Formula & Case & Method & Length of the defect's C-C bond [angstrom] \\
\hline
4H-silicon carbide & pair made of gallium replacing silicon and a native carbon interstitial, 4H polytype, charge state -1, point group Cs & PBEsol at r2SCAN's lattice & 1.352 \\